We ran r²SCAN on NbVFe (space group Imma) and found that its longest distance from Nb to its first shell of neighbours is 3.052 Å.